β-phase Si3N4 (0001) surface with areal densities of 6.0 NH2/nm² and 6.0 NH/nm², band of the N-H stretch of hydrogen-bonded NH2 bonded to Hf and Si (the lower in wavenumber of 2 such; one mode per cell) at the reacting site before the step N-H* + N-Hf(NH2)3* → (N)2Hf(NH2)2* + NH3 (earlier: HfCl4 binds at N-H and loses Cl as HCl, then NH3 replaces the grafted group's Cl with NH2, releasing HCl (three times)), 1.5 nm² supercell by DFT (PBEsol) => average length of the bonds undergoing the stretching vibration 1.047 angstrom
interstitial C at the coincidence interface of RuAl(110) with O-terminated α-quartz SiO2(0001), one solute atom per 1.26 nm², matched at 10:6 surface cells, rotated by 0°, SiO2 strained by 1.1% and -1% by DFT (PBEsol) (remark: not checked against measurements; an idealized interface, with no sites tried inside the SiO2; the partner has distorted; the interface was relaxed in a higher electronic state) => minimum segregation energy over all sites, referenced to an interstitial site in bulk RuAl (negative = attractive) -0.64 eV
Al,H-codoped polar orthorhombic ZrO2 (Pca2₁) with Al on 3.12% of cation sites and H on 1.56% of anion sites, zero pressure, one Zr31AlO63H SQS by HSE06 hybrid DFT => direction-averaged clamped-strain static permittivity 24.8, static dielectric constant along the long a axis at fixed strain 20.7, ε_22^S (static) 26.7, κ along the polar axis c (static, fixed strain) 26.8
SiO2(101) (α-cristobalite, 4.9 single silanols/nm²), reaction O-SiI3* + NH3 → O-SiI2(NH2)* + HI (co-reactant's ligand exchange; following O-H* + SiI4 → O-SiI3* + HI; the grafted Si is bonded to one O of the surface), 1.63 nm² surface cell by HSE06-D3(BJ)//r2SCAN+rVV10 with a CCSD(T) cluster correction (remark: not checked against measurements) => reactant E_ad (negative for exothermic adsorption) -0.65 eV, energy of reaction ΔE_r (reactants and products both separated) -0.07 eV, relative energy of the adsorbed product state before desorption (separated reactants = 0) -0.48 eV, ΔE_des (gaseous product) 0.41 eV
addition channel of the gas-phase CrO2Cl2 + NH3 reaction leading to Cr(NH2O)(OH)Cl2 by ωB97M-V//ωB97X-D3(BJ) (remark: not checked against measurements) => ΔH_r(T = 298 K) -103.3 kJ/mol, Δ_rG(100 °C, 1 bar) -55.0 kJ/mol, Δ_rG(200 °C, 1 bar) -42.0 kJ/mol, Δ_rG(300 °C, 1 bar) -29.2 kJ/mol, Δ_rG(400 °C, 1 bar) -16.6 kJ/mol
cubic Y2O3 in Ia-3, Si on Y's site, charge 0, spin 1/2, on the Y site with 6 O at a mean 2.28 Å, about C1 symmetry, nucleus: O with 1 Si at 1.66 Å and 3 Y at 2.52 to 2.75 Å, 2.65 Å from the atom with the most spin by r2SCAN on HSE06 geometries (remark: this charge is never the stable one; in a test radical the isotropic part was over 25% off the all-electron value) => ¹⁷O hyperfine coupling (A_xx + A_yy + A_zz)/3 -37.6 MHz, uniaxial hyperfine constant b of the oxygen-17 nucleus (A∥ = a + 2b) -1.99 MHz
cobalt monosilicide in P2_13, cubic, B20 structure, tension along [111], transverse stresses relaxed by RPBE => true stress at 15% tensile strain 25.3 GPa, true stress at 17.5% tensile strain 26.6 GPa, true stress at 20% tensile strain 27.5 GPa, true stress at 22.5% tensile strain 27.9 GPa, true stress at 25% tensile strain 28.0 GPa, true stress at 27.5% tensile strain 27.8 GPa
amorphous In-Ga-Zn oxide (In:Ga:Zn = 4:2:3), Ga atom (bonded to 4 O; 3.20 Å from the defect) at an O vacancy holding one H (charge -1; as H on metal; the missing O was bonded to 2 In and 1 Ga; nearest metals In at 1.8 Å, In at 1.8 Å, Ga at 2.1 Å, In at 3.1 Å and Ga at 3.2 Å) by r2SCAN meta-GGA (remark: such values missed their lab check; a learned potential made the glass; it may ionize in a larger cell; metals trap two of the electrons, and in HSE06 such forms are almost never as stable as charge +1) => ⁷¹Ga quadrupolar coupling constant C_Q 16.3 MHz, quadrupolar asymmetry parameter η_Q 0.59
o-hafnia in Pca2_1, orthorhombic, complex formed by a H interstitial and a Ti-on-Hf substitution, charge 0, spin 1/2, about C1 symmetry, nucleus: Hf with 7 O at 2.04 to 2.23 Å, 3.32 Å from the atom with the most spin by HSE06 hybrid DFT (remark: hardly checked against measurements for such a metal; the electron may be partly the host's own; the isotropic part lacks core polarization) => ¹⁷⁷Hf isotropic hyperfine parameter a_iso 6.84 MHz, ¹⁷⁷Hf dipolar HFC A_dip (A∥ = A_iso + 2A_dip) -0.16 MHz
rutile germania in P4_2/mnm, tetragonal, complex formed by a Ge vacancy and a Si-on-Ge substitution, charge -3, spin 1/2, about C1 symmetry, nucleus: Ge with 6 O at 1.74 to 1.95 Å, 1.93 Å from the atom with the most spin by PBEsol on HSE06 geometries => C_Q(⁷³Ge) 35.4 MHz, spin-up minus spin-down electron count in the atom's Voronoi cell -0.005 electrons
amorphous indium-gallium oxide (1:2 In:Ga), Ga atom (bonded to 5 O; 3.85 Å from the defect) at an O vacancy with one H 4.3 Å away (charge +1; as H on metal; the missing O was bonded to 1 In and 2 Ga; the metals nearest to the vacant site are Ga at 1.9 Å, In at 2.0 Å, Ga at 2.3 Å, In at 2.9 Å and Ga at 3.5 Å) by r2SCAN meta-GGA (remark: such values missed their lab check; a learned potential made the glass) => ⁷¹Ga quadrupolar coupling constant C_Q -17.1 MHz, quadrupolar asymmetry parameter η_Q 0.54
Si(111), with one F on each top Si atom, after adsorbing 10.4 F per nm², 1.15 nm² cell by r2SCAN+rVV10 (remark: a rebuilt layer, which a real surface needn't reach; from a provisional projection) => ⟨ICOHP⟩ of intact Si–Si back bonds, before modification, surface Si sites taking up 1 added F -5.64 eV, avg. ICOHP (Si–Si back bonds, intact), after modification, surface Si bound to 1 added F -5.53 eV
rhodium silicide in Pnma, orthorhombic, Zr diffusing by the vacancy mechanism, substitutional on the Rh site, paired with a Rh vacancy, b < a < c setting by r2SCAN meta-GGA (remark: not checked against measurements; an upper bound; activation energies built on it missed their lab check) => E_m along [010] 2.72 eV, upper bound on the migration barrier within the (001) plane 2.93 eV, upper bound on the barrier to 3D long-range migration, E_m 3.71 eV, highest transition-state energy among the impurity hops, referenced to the ground-state impurity–vacancy complex 1.02 eV
Ru in P63/mmc, cleavage through a sheet of Pb on Ru sites in the (0001) plane, 3.95 Pb per nm² or 1 per 4 primitive cells of the plane, neutral cell, cut between atomic planes 2.13 Å apart by PBEsol on rescaled r2SCAN geometries (remark: not checked against measurements; may be of another magnetic state) => rigid ΔW_sep per Pb atom (doped minus pure crystal) -2.47 eV, ideal cleavage strength (rigid separation, estimated at the opening where the r2SCAN stress peaks) 32.7 GPa, relative change in peak traction compared with the pure crystal, estimated at the r2SCAN peak opening -22.2 %
zinc-blende GaAs in F-43m, As on Ga's site next to a vacancy of Ga, charge 0, spin 1/2, about C1 symmetry, nucleus: As with 3 Ga at 2.43 to 2.46 Å, with the most spin by DD-PBE0 on HSE06 geometries (remark: probably depends on the cell's size; rough, as it's sensitive to the k-mesh) => ⁷⁵As nuclear quadrupole coupling constant 54.1 MHz
the reaction Mo(CH2CHCHCH2)(CH2CHCCH2)* → Mo(CH2CHCHCH2)* + CH2CHCCH2* on Mo(110) precovered with 8.0 O per nm², 1.12 nm² cell by r2SCAN+rVV10//rev-vdW-DF2 (remark: this method puts whole depositions too far uphill; the layer rearranges into a higher form than its reference, and a lower one may exist) => surface reaction energy ΔE, each adsorbate in its own cell 0.06 eV
surface reaction HCOOH(ads) → COOH(ads) + H(ads) on Ir(111) precovered with 1.2 ethylcyclopentadienyl groups per nm², 1.61 nm² surface supercell by r2SCAN+rVV10//rev-vdW-DF2 (remark: the same calculation in rev-vdW-DF2 missed its lab check on clean surfaces' barriers; the clean surface's cell may differ in width) => coverage-induced shift of the transition-state energy from its clean-surface value, both relative to the gas phase 0.04 eV
monoclinic zirconium dioxide, complex formed by the O self-interstitial and a Ti-on-Zr substitution, charge state +2 by r2SCAN meta-GGA => O Bader charge (one atom, 3.5 Å from the defect center) -1.35 e, Zr Bader charge (one atom, 3.6 Å from the defect center) 2.66 e, Zr Bader charge (one atom, 3.8 Å from the defect center) 2.68 e, O Bader charge (one atom, 3.8 Å from the defect center) -1.35 e
interstitial H in amorphous In-Mg-Zn oxide (In:Mg:Zn = 3:1:2), mean over sites by r2SCAN meta-GGA (remark: a learned potential made the glass; not checked against measurements; leaves out levels buried in the valence band, so may be too shallow; some of its traps are shallow in r2SCAN, and may ionise in a larger cell) => filled Kohn-Sham defect level relative to the conduction band minimum, charge -1, as a hydroxyl beside two trapped electrons -0.25 eV
clean MgO(100), C atom (bonded to O and Mo, and to O of the surface) of intact adsorbed Mo(CO)6, surface concentration Γ = 0.71 nm⁻² by PBEsol ΔSCF on r2SCAN+rVV10 geometries (remark: its lab check passed, but had no case like this; a bond of the surface opens; less sure, as electrons probably drifted into a level that the hole pulls down) => C 1s core-level binding energy (CLBE, from the surface's pre-adsorption vacuum level, aligned to one measured peak) 291.48 eV
Sc–N bond breaking in ScF2(H2O)-NHSc(OH)2(H2O) (ScN model cluster) by H2O2(aq) with its O–O bond retained, 3 additional explicit waters, etchant concentration 1 mol L⁻¹, via initial coordination of the entering ligand to the metal, not the lowest route located by LC-ωPBE-D3(BJ)/SMD//B3LYP-D4 (remark: this method missed its lab check; the metal has fewer neighbors than in many solids, so may react far more easily than its film; the metal may hold too few waters; ωB97M-V's barriers on metals are below measured ones; forms with a further bridge, which can be much lower, were left out) => Gibbs free energy barrier at 25 °C (largest rise from the reactants or any preceding minimum) 55.0 kJ/mol
amorphous-phase InGaZnO4, reaction Zn-O + H2 → Zn-H + H-O of one molecule with one Zn-O bond, attack on Zn in one ZnO5 unit, breaking a representative 2.06 Å bond to O with 2 Zn and 2 In neighbors at 84°, 115° and 138° to that bond by r2SCAN+rVV10 (remark: a learned potential made the glass; other bonds change too; reducing the cations instead may be far more favourable) => zero-point contribution to the energy of reaction (referenced to the isolated molecule and pristine glass) 0.25 eV
3C-silicon carbide, Mg-on-C substitution, defect charge +1, 1 unpaired spin, Mg shifted off its lattice site, akin to an interstitial-vacancy complex by HSE06 hybrid DFT (remark: rough, as its electronic state depends on the k-points) => minimum magnesium–carbon separation within the combined coordination environment of Mg and its starting site 2.09 angstrom, longitudinal spring constant between magnesium and its nearest carbon atom among the neighbors of its relaxed and initial positions 6.0 eV/Å², Mg–C distance for the 2nd to 3rd nearest C atoms among the neighbors of Mg and of its initial site 2.13 angstrom, longitudinal force constant between Mg and each of the 2nd to 3rd nearest C atoms neighboring it or its starting site 4.6 eV/Å², distance r(Mg–Si) to the 3 nearest Si atoms adjacent to Mg or to its site before relaxation 2.27 angstrom, spring constant for stretching between magnesium and each of the 3 closest silicon atoms adjacent to it or to its initial position 11.5 eV/Å²
HfO2/SiO2 on Si(001), Si atom (bonded to 1 O at 1.65 Å and 3 Si at 2.33 to 2.37 Å; bonded to the added O; 1.9 Å into the Si from the Si/SiO2 interface at the channel's upper face) at interstitial O (charge 0; 0.8 Å into the Si from the Si/SiO2 interface at the channel's upper face) in a stack by PBEsol ΔSCF on HSE06 geometries (remark: atoms' shifts narrowly missed their lab check; one small model of the interface; the frozen core made Si's shifts 12% too large in test molecules) => Si 2p binding energy shift with respect to the same atom without the defect 0.67 eV, initial-state contribution to the Si 2p core-level shift relative to the same atom without the defect 0.42 eV, final-state relaxation contribution to the Si 2p BE shift vs. the same atom with no defect 0.25 eV
interstitial H near the interface of SiO2 on relaxed Si0.25Ge0.75(001), 1.2 Å into the amorphous SiO2 from interface 2, bonded to 1 Ge at charge +1, bonded to 1 Si at charge -1, Fermi level at the VBM of Si0.25Ge0.75, against H2 molecules by HISS (remark: one site in one model; its rebonding leaves an atom further out short of a bond; not checked against measurements) => formation energy (q = 0) 1.32 eV
Zr substitutional at the Pt site of freestanding single-layer 1T-PtSe2 by rev-vdW-DF2 (remark: a lower bound, as the guest's own compounds aren't counted; not checked against measurements) => zero-charge defect formation energy, platinum-rich growth conditions, bulk hcp Zr as reference phase -2.49 eV, zero-charge defect formation energy, selenium-rich growth conditions, bulk hcp Zr as reference phase -3.37 eV
reaction MoH2Cp2* → MoH2(cyclo[CCHCHCHCH])(Cp)* + H* on Si-terminated tetragonal MoSi2(112) precovered with 6.1 Cl per nm², 1.65 nm² surface supercell by harmonic transition-state theory on optB88-vdW//rev-vdW-DF2 (remark: the same calculation in rev-vdW-DF2 missed its lab check on clean surfaces' barriers; the surface itself rearranges; includes a transfer of charge that depends on the cell, and is probably overstated; the layer rearranges into a higher form than its reference, and a lower one may exist; the search may have missed a lower arrangement of the layer; may include a further rebuilding of the surface; may be too fast, as any rise to the separated fragments isn't counted) => base-10 logarithm of the forward reaction rate constant in s⁻¹ at 200 °C -6.5, base-10 logarithm of the forward reaction rate constant in s⁻¹ at 300 °C -3.3, base-10 logarithm of the forward reaction rate constant in s⁻¹ at 400 °C -1.0
gas-phase dissociation BMe2(SiMe3) → BMe(SiMe3) + CH3 by B2GP-PLYP-D3(BJ)//ωB97X-D3(BJ) (remark: not checked against measurements) => BDE(0 K) 4.15 eV
W(110)/a-SiO2/W(110) stack with 1.8 extra O atoms per nm², O atom (bonded to 1 Si at 1.58 Å and 1 Al at 1.74 Å with an angle of 142°; bonded to the added Al; 3.6 Å into the amorphous SiO2 from the electrode's outer plane) at Al on Si's site (3.0 Å into the amorphous SiO2 from the electrode's outer plane) in a stack by LAK ΔSCF on r2SCAN geometries (remark: atoms' shifts narrowly missed their lab check; one small model of the interface; the stack has a lower, rebuilt form; includes a wider rearrangement of the stack; the shift's zero is unsure by a few tenths of an eV) => shift in the oxygen 1s core-electron binding energy from its mean between 3 and 5.5 Å from the metal in defect-free amorphous SiO2 -1.10 eV
CH3CHCH* on Al/Cu-terminated η2-CuAl(001), Miller indices in the b < c < a setting by optB88-vdW//rev-vdW-DF2 (remark: the same calculation in rev-vdW-DF2 missed its lab check) => formation energy with CH4(g) and H2(g) as reference states 2.37 eV
TaN/o-Hf0.5Zr0.5O2/TaN stack in short circuit ((001)-oriented Pca2_1 film, Ta-terminated (111) electrodes), 8 cation planes across the film, ordered alloy, misfit taken up by straining the rock-salt TaN, abrupt single-domain approximation, P measured from cubic fluorite, 1/2 F inserted per terminal cation at the top interface, downward polarization by RPBE on r2SCAN+rVV10 geometries (remark: not checked against measurements; an electrode reconstructed) => electric field in the film perpendicular to the interfaces (positive in the polarisation direction) 2.4 MV/cm
gas-phase protolysis Ti(CH3)(NH2)Cp2 + NH3 → Ti(NH2)2Cp2 + CH4 by transition-state theory with Eckart tunneling on PBE0-D3(BJ)//ωB97X-D3(BJ) (remark: the same calculation in ωB97M-V missed its lab check on rates) => log10(k_∞/cm³ molecule⁻¹ s⁻¹) at 100 °C -33.5, log10(k_∞/cm³ molecule⁻¹ s⁻¹) at 200 °C -29.2, log10(k_∞/cm³ molecule⁻¹ s⁻¹) at 300 °C -26.3, log10(k_∞/cm³ molecule⁻¹ s⁻¹) at 400 °C -24.3